Relaxed structures from a DFT study of interstitial H near the interface of HfO2/SiO2 on Si0.75Ge0.25(001) strained to Si

They can include metastable forms and reference structures, such as a clean host or a free molecule. Learned potentials proposed many of the starting structures, and made any amorphous part.

A periodic cell (Ge44H9Hf66O260Si200, charge -1), relaxed in HSE06:
579
Lattice="10.8885 10.8885 0 -10.8885 10.8885 0 1.0626 -0.3853 38.1647" pbc="T T T"
O -2.59 8.137 0.141
O 2.835 13.647 0.092
O -8.05 13.653 0.093
O -2.533 18.979 0.143
Si -1.422 9.267 0.224
Si 4.042 14.723 0.243
Si -6.857 14.761 0.236
Si -1.408 20.145 0.219
Si 1.592 1.75 0.342
Si 1.923 7.086 0.298
Si -6.822 9.391 0.299
Si 2.007 17.945 0.311
Si -3.69 6.983 0.418
Si 1.67 12.527 0.37
Si -3.623 17.807 0.438
Si -1.774 3.568 0.51
Si -3.394 12.692 0.512
Si 7.475 12.688 0.52
Si -1.719 14.42 0.51
Ge 3.018 10.777 1.386
Ge 5.583 8.171 1.521
Si 0.255 19.028 1.519
Si 3.041 5.533 1.622
Ge -5.308 8.181 1.65
Si 0.223 8.166 1.55
Si 8.497 10.929 1.638
Ge -8.064 10.951 1.558
Si -5.217 13.68 1.622
Si -2.389 10.939 1.653
Ge 0.104 13.589 1.746
Si 5.648 13.64 1.651
Si 3.059 16.376 1.65
Ge 0.052 2.762 1.768
Ge -2.596 5.391 1.757
Ge -2.528 16.233 1.765
Si 1.562 9.603 2.916
Ge 6.95 9.623 2.922
Si 4.207 12.231 2.906
Si -6.596 12.274 2.941
Ge 1.539 4.231 2.989
Si -1.095 6.799 2.974
Si -9.374 9.531 2.982
Ge -3.883 9.617 2.985
Ge 1.534 15.087 2.999
Si -1.07 17.68 2.975
Si -3.998 4.094 3.141
Si -6.568 6.798 3.115
Si 4.324 6.845 3.059
Si -3.976 14.99 3.145
Si -1.138 1.292 3.17
Si -1.123 12.185 3.179
Si 2.889 8.232 4.33
Si 5.569 10.955 4.347
Ge -7.97 13.637 4.346
Ge -2.526 19.06 4.307
Si -2.558 2.719 4.422
Si 0.185 5.516 4.44
Si -7.984 8.204 4.375
Ge -2.497 8.163 4.363
Si -5.287 10.94 4.382
Si -2.55 13.604 4.426
Ge 2.933 13.63 4.358
Si 0.197 16.396 4.444
Si -5.253 5.476 4.527
Si 5.629 5.505 4.482
Si 0.265 10.838 4.455
Si -10.644 10.851 4.471
Si 1.567 6.873 5.728
Si 9.711 9.521 5.748
Si 4.269 9.556 5.746
Si 6.953 12.254 5.731
Si 1.576 1.378 5.796
Si -1.17 4.1 5.774
Si 4.249 4.128 5.76
Si -3.862 6.837 5.829
Si 7.024 6.843 5.806
Si -1.147 9.534 5.764
Si -6.615 9.556 5.769
Si -3.92 12.264 5.752
Si 1.574 12.266 5.792
Si -1.168 14.99 5.778
Si 4.239 15.004 5.791
Si 1.559 17.746 5.755
Ge 2.892 5.494 7.143
Si 5.64 8.208 7.149
Ge -2.54 10.894 7.131
Ge 8.338 10.899 7.119
Ge -5.29 13.624 7.129
Ge 5.601 13.611 7.135
Si 0.196 2.741 7.154
Si -2.492 5.476 7.171
Si -5.244 8.204 7.168
Ge 0.176 8.155 7.157
Si -7.938 10.941 7.161
Si 2.952 10.938 7.152
Si 0.199 13.626 7.154
Si -2.498 16.371 7.159
Ge 2.897 16.382 7.169
Ge 0.159 19.045 7.153
Si -1.167 1.374 8.508
Ge -3.906 4.124 8.536
Si 1.532 4.117 8.534
Si -6.583 6.831 8.543
Si 4.307 6.827 8.525
Si 6.992 9.544 8.547
Ge -9.342 9.577 8.53
Ge 1.558 9.578 8.532
Si -1.163 12.266 8.515
Ge -3.906 15.02 8.532
Si 1.527 15.001 8.542
Si -1.171 6.807 8.587
Si -3.891 9.546 8.557
Si -6.608 12.273 8.573
Si 4.279 12.263 8.574
Si -1.181 17.695 8.586
Si 2.933 2.804 9.889
Si -5.271 5.477 9.94
Si 0.197 5.455 9.941
Si 5.613 5.48 9.935
Ge -7.941 8.187 9.948
Si -2.538 8.191 9.933
Ge 2.953 8.181 9.943
Si 8.345 8.193 9.93
Si -5.212 10.927 9.925
Si 0.134 10.9 9.901
Si 5.678 10.923 9.925
Si 11.018 10.902 9.901
Ge -2.542 13.595 9.94
Ge 8.348 13.591 9.941
Si 2.934 13.688 9.89
Si 0.192 16.344 9.941
Si 1.538 1.404 11.116
Si 1.54 12.291 11.118
Si -1.196 4.119 11.273
Si 4.293 4.123 11.345
Si -3.916 6.838 11.271
Si 1.552 6.814 11.318
Si 6.969 6.84 11.269
Si -6.528 9.57 11.277
Si -1.206 9.552 11.34
Si 4.364 9.563 11.276
Si 9.679 9.552 11.339
Si -1.199 15.009 11.274
Si 4.293 15.009 11.346
Si 1.547 17.703 11.319
Si -3.9 12.24 11.389
Si 6.988 12.236 11.388
Ge 0.159 2.664 12.536
Ge -7.947 11.003 12.495
Ge 2.944 10.998 12.493
Ge 0.158 13.552 12.534
Ge -2.57 5.482 12.677
Si 2.965 5.542 12.697
Ge -5.215 8.197 12.739
Si 0.193 8.186 12.67
Ge 5.674 8.196 12.742
Ge -2.574 16.373 12.676
Si 2.964 16.431 12.696
Si 0.19 19.076 12.67
Si -2.564 10.87 12.79
Si 8.324 10.869 12.792
Si -5.244 13.629 12.751
Si 5.646 13.627 12.751
Ge 1.552 4.08 13.876
Si -9.259 9.599 13.861
Si 1.631 9.598 13.861
Ge 1.552 14.969 13.875
Si -1.162 6.855 14.062
Si -6.617 12.229 14.06
Si -1.131 12.21 14.054
Si 4.272 12.226 14.059
Si 9.757 12.209 14.055
Si -3.919 15 14.143
Si 6.97 14.998 14.142
Si -1.165 17.744 14.062
Si -6.663 6.92 14.178
Si 4.225 6.919 14.18
Ge -3.864 9.526 14.339
Ge 7.025 9.525 14.341
Si 2.625 2.505 15.224
Si 0.005 5.213 15.214
Si 2.625 13.392 15.222
Si 0.004 16.103 15.213
Si 0.537 0.181 15.287
Si -2.197 2.972 15.305
Si -7.643 8.779 15.334
Si 3.245 8.778 15.335
Si 0.537 11.069 15.285
Si -2.197 13.861 15.303
Si -5.054 5.762 15.44
Si 5.834 5.762 15.442
Si -5.847 10.428 15.376
Si 5.042 10.428 15.378
Si -2.647 7.832 15.622
Si 8.241 7.831 15.624
O 1.55 1.383 15.729
O 1.55 12.272 15.727
O -1.096 4.106 15.778
O -1.097 14.995 15.777
O -3.834 6.751 15.886
O 7.054 6.751 15.889
H 0.761 5.819 16.329
H 0.76 16.709 16.328
O 3.051 3.293 16.577
O -2.738 13.097 16.645
O 8.152 13.096 16.647
O 3.052 14.181 16.575
O 0.297 10.252 16.694
O 0.297 21.141 16.695
O 2.47 8.658 16.811
H -5.609 10.855 16.785
H 5.28 10.855 16.787
O 2.47 19.547 16.81
O 5.127 5.39 16.865
O 5.127 16.28 16.864
O -1.997 8.067 17.12
O -1.996 18.956 17.121
Si 1.272 9.37 17.663
Si 1.272 20.259 17.663
Si 2.582 3.382 18.117
Si 2.582 14.27 18.115
O -4.429 14.417 18.077
O 6.46 14.419 18.076
O 1.062 3.983 18.233
O -0.85 5.917 18.174
Si -3.033 13.601 18.151
Si 7.855 13.601 18.151
O 1.063 14.872 18.231
O -0.849 16.805 18.174
Si 5.309 4.643 18.274
Si 5.309 15.532 18.272
Si -1.101 7.505 18.357
O 0.327 8.26 18.364
Si -1.1 18.393 18.357
O 0.328 19.148 18.365
O -1.671 3.476 18.632
O -1.671 14.364 18.631
O 3.817 4.219 18.782
Si -0.393 4.489 18.804
O -8.931 10.269 18.823
O 1.956 10.27 18.823
O -8.227 12.799 18.753
O 2.661 12.799 18.752
O 3.817 15.108 18.779
Si -0.392 15.377 18.804
O -3.408 12.374 19.109
O 7.478 12.376 19.111
O -4.952 5.567 19.448
O 5.938 5.567 19.449
Si -8.837 11.642 19.677
Si 2.052 11.642 19.677
O -1.87 7.752 19.792
O -1.87 18.64 19.792
O 0.546 1.252 20.049
O -4.231 10.072 20.133
O 6.656 10.072 20.135
O 0.547 12.141 20.051
O -0.181 4.709 20.379
Si -3.364 11.431 20.406
Si 7.523 11.432 20.407
O -0.18 15.596 20.378
O -1.775 11.133 20.623
O 9.112 11.133 20.622
Si -4.516 5.183 20.962
O -7.976 11.461 21.026
O 2.913 11.461 21.025
Si -4.515 16.071 20.962
Si -0.509 1.019 21.221
O -3.077 4.527 21.246
Si -0.508 11.908 21.223
O -3.076 15.416 21.247
Si -1.698 7.981 21.389
Si -1.698 18.869 21.389
Hf -4.898 8.79 21.455
Hf 5.99 8.79 21.457
O -5.622 15.049 21.596
O 5.266 15.049 21.595
O -4.521 6.653 21.665
O 6.368 6.654 21.665
O 3.236 5.759 21.834
O -0.539 8.937 21.789
O -3.835 12.099 21.79
O 7.053 12.098 21.792
O 3.237 16.647 21.833
O -0.539 19.825 21.787
Hf -1.187 4.454 21.989
O -6.741 8.224 22.043
O 4.147 8.224 22.041
Hf -1.186 15.342 21.989
O -0.864 2.403 22.063
O -0.863 13.292 22.064
O -1.582 6.565 22.23
O -3.046 8.551 22.202
O 7.843 8.551 22.202
O -1.581 17.454 22.23
O 2.845 3.145 22.334
O 1.552 7.705 22.317
O 2.845 14.033 22.333
O 1.552 18.593 22.315
Si 3.877 4.369 22.357
Si 3.876 15.257 22.356
O 0.149 0.271 22.5
Si 3.011 7.188 22.537
O 0.15 11.16 22.501
Si 3.011 18.076 22.536
O -5.479 10.251 22.737
O 5.409 10.251 22.74
Hf -7.761 11.92 22.935
Hf 3.128 11.92 22.934
O 0.38 4.798 23.312
Hf 0.694 9.232 23.3
O 0.38 15.685 23.313
Hf 0.694 20.12 23.298
O -8.297 9.955 23.446
O 2.592 9.956 23.447
Hf -3.32 6.627 23.488
Hf -3.319 17.516 23.489
Hf -4.316 11.731 23.682
Hf 6.572 11.731 23.685
O -6.006 12.817 23.734
O 4.882 12.815 23.737
O 1.579 1.815 23.882
O 1.58 12.703 23.883
O 3.832 4.599 24.011
O -4.426 5.001 23.988
O 3.832 15.487 24.01
O -4.425 15.891 23.988
Hf -0.458 1.537 24.116
O -2.042 4.858 24.108
Hf -0.457 12.425 24.118
O -2.042 15.746 24.109
O 3.344 7.21 24.208
O -5.015 7.6 24.212
O 5.874 7.601 24.211
O -2.489 12.863 24.164
O 8.399 12.864 24.164
O 3.343 18.097 24.207
Hf 1.836 3.825 24.339
Hf -6.449 9.189 24.29
Hf 4.439 9.191 24.294
Hf 1.837 14.712 24.341
O 0.568 7.822 24.828
O 0.567 18.71 24.825
Hf -0.471 6.026 24.892
O -2.168 7.431 24.945
O -0.25 10.605 24.901
O 10.636 10.605 24.899
Hf -0.471 16.914 24.894
O -2.167 18.319 24.946
O -4.671 10.149 25.052
O 6.218 10.148 25.056
Hf 5.036 5.91 25.155
O -7.18 11.21 25.231
O 3.709 11.207 25.237
Hf -3.397 14.488 25.179
Hf 7.49 14.489 25.179
Hf 5.036 16.798 25.155
O 0.111 3.057 25.422
O 0.112 13.944 25.424
O 1.37 5.477 25.616
O 1.37 16.366 25.617
O -4.321 12.558 25.686
O 6.568 12.558 25.687
Hf -6.358 13.066 25.87
Hf 4.531 13.063 25.873
O 2.709 2.998 26.051
O 2.71 13.886 26.053
O -5.311 14.887 26.091
O 5.577 14.886 26.093
Hf 2.152 7.307 26.176
O -7.184 8.766 26.189
O 3.706 8.764 26.193
Hf 2.152 18.196 26.175
O -4.194 6.256 26.491
O 6.694 6.256 26.492
O 3.748 6.015 26.67
O -2.282 9.757 26.684
O 8.607 9.756 26.683
O 3.749 16.906 26.67
O -1.106 5.988 26.768
O -1.105 16.875 26.769
Hf -2.591 7.569 26.947
Hf 8.298 7.569 26.948
Hf -4.066 10.634 26.915
Hf 6.822 10.631 26.92
O 1.456 0.762 27.018
O 1.28 9.109 27.04
Hf -0.363 10.416 26.958
Hf 10.525 10.417 26.955
O 1.458 11.649 27.022
O 1.278 19.998 27.037
O -2.907 3.743 27.073
Hf -7.872 10.459 27.078
Hf 3.018 10.456 27.085
O -2.907 14.631 27.072
O -0.961 1.445 27.205
O -0.96 12.332 27.207
Hf 0.934 2.699 27.324
Hf 0.936 13.586 27.327
O -6.198 11.774 27.508
O 4.694 11.772 27.512
O -4.388 8.814 27.722
O 6.506 8.811 27.728
Hf -4.38 4.906 28.062
Hf -4.379 15.794 28.062
O 1.941 6.889 28.23
O -0.917 7.923 28.184
O 1.942 17.781 28.23
O -0.918 18.809 28.186
O -3.63 12.018 28.341
O 7.261 12.016 28.343
O -0.504 3.903 28.36
O -0.504 14.79 28.361
O 2.241 3.771 28.48
Hf -2.017 13.374 28.546
Hf 8.872 13.375 28.545
O 2.241 14.662 28.48
O -5.98 14.556 28.628
O 4.908 14.555 28.632
Hf 3.377 5.455 28.657
O -2.867 6.164 28.707
Hf 3.376 16.347 28.658
O -2.867 17.052 28.708
Hf -0.935 5.845 28.913
Hf -0.935 16.732 28.914
O -5.672 6.386 29.006
O 5.216 6.383 29.007
O -8.12 9.708 29.039
O 2.772 9.703 29.046
O -0.265 10.316 29.034
O 10.619 10.315 29.031
Hf 0.829 8.496 29.145
Hf 0.827 19.384 29.142
Hf -5.293 12.759 29.367
Hf 5.597 12.757 29.369
O 0.918 1.855 29.517
O 0.925 12.743 29.52
Hf -5.122 8.324 29.554
Hf 5.77 8.319 29.562
O -3.589 14.343 29.572
O 7.298 14.341 29.572
O -5.483 10.476 29.811
O 5.41 10.47 29.815
O -7.16 12.385 30.054
O 3.732 12.38 30.057
O 0.177 6.919 30.271
O 0.178 17.806 30.27
Hf 2.353 2.956 30.364
O -1.619 12.744 30.428
O 9.267 12.745 30.429
Hf 2.361 13.845 30.364
O 2.893 5.088 30.537
O -3.511 8.205 30.535
O 7.377 8.192 30.549
O 2.899 15.98 30.537
Hf -7.277 10.356 30.688
Hf 3.618 10.351 30.697
Hf 10.892 11.357 30.747
Hf 0.007 11.359 30.751
O -1.347 4.635 30.91
O -1.343 15.52 30.912
O 0.894 20.228 31.048
O -6.477 8.472 31.055
O 4.419 8.465 31.064
O 0.893 9.339 31.05
O -5.038 13.374 31.402
O 5.855 13.369 31.406
Hf -2.958 14.113 31.568
Hf 7.928 14.111 31.567
O 1.946 0.829 31.757
O 1.059 3.669 31.822
O 1.947 11.711 31.766
O 1.07 14.556 31.817
Si -0.309 4.478 32.127
Si -3.174 8.387 32.103
Si 7.718 8.383 32.114
Si -0.301 15.358 32.126
O 3.506 3.369 32.221
O -3.816 4.905 32.245
O 3.513 14.257 32.22
Hf 0.273 7.848 32.315
O -3.809 15.792 32.257
Hf 0.277 18.732 32.314
O 2.403 7.193 32.422
O -1.716 7.821 32.352
O -1.013 10.972 32.438
O 9.882 10.972 32.438
O 2.4 18.083 32.422
O -1.71 18.709 32.358
O -3.419 9.929 32.49
O 7.476 9.928 32.49
Hf 2.514 5.168 32.624
Hf 2.521 16.055 32.626
Si -6.061 13.472 32.673
Si 4.83 13.467 32.678
O 0.353 5.793 32.773
O -3.084 12.571 32.785
O 7.814 12.571 32.788
O 0.357 16.675 32.772
O -4.383 7.569 32.912
O 6.519 7.567 32.936
O -7.678 9.824 32.859
O 3.218 9.816 32.86
O -6.638 11.988 33.026
O 4.253 11.982 33.024
O 4.743 5.934 33.123
Hf -6.831 7.936 33.127
Hf 4.059 7.928 33.142
Si -2.479 11.118 33.092
Si 8.415 11.116 33.095
O 4.73 16.823 33.099
O -1.122 3.57 33.231
Si -8.147 11.346 33.15
Si 2.745 11.338 33.158
O -1.103 14.427 33.22
Si -4.511 5.92 33.254
Si 6.393 5.917 33.277
O -5.463 14.182 34.009
O 5.426 14.179 34.014
O 0.282 8.703 34.099
O 0.293 19.584 34.099
O 1.916 0.772 34.46
O 1.93 11.632 34.477
O 2.433 5.179 34.578
O 2.446 16.079 34.581
O -3.71 5.826 34.666
O -2.627 10.942 34.712
O 8.273 10.938 34.714
O -3.677 16.695 34.681
Si -0.911 3.415 34.896
Si -0.883 14.279 34.889
O 3.397 7.585 34.98
O 3.427 18.482 34.977
O 0.616 2.868 35.231
O 0.631 13.718 35.238
O -1.269 4.892 35.428
O -1.642 7.447 35.402
O -2.093 13.371 35.415
O 8.79 13.369 35.417
O -1.211 15.771 35.389
O -1.619 18.319 35.415
O 3.483 2.513 35.482
Si -0.148 8.121 35.535
O 3.489 13.387 35.483
Si -5.782 13.663 35.541
Si 5.108 13.651 35.547
Si -0.132 19.005 35.538
Si 1.951 1.94 35.596
Si -2.411 6.043 35.631
Si 2.421 6.424 35.608
Si 1.967 12.79 35.628
Si -2.367 16.9 35.636
Si 2.45 17.324 35.609
Si -3.083 12.115 35.725
Si 7.804 12.108 35.726
O -4.694 12.441 35.661
O 6.196 12.428 35.652
O 0.913 6.952 35.864
O 0.947 17.858 35.882
H 5.864 7.478 36.773
O -0.085 9.182 36.786
O 5.445 14.639 36.797
O -5.457 14.655 36.789
O -0.076 20.077 36.784
O 1.865 1.243 37.05
O 2.806 5.848 37.077
O -3.027 5.974 37.126
H 5.653 9.777 37.147
O 1.894 12.093 37.073
O -2.919 16.763 37.146
O 2.852 16.755 37.075
O -2.779 11.66 37.23
O 8.112 11.661 37.231
H -5.11 9.58 37.256
H -0.223 14.5 37.344
H -0.228 3.618 37.351
Si 5.385 8.47 37.787
O -6.871 7.91 37.986
O 3.812 8.023 37.986
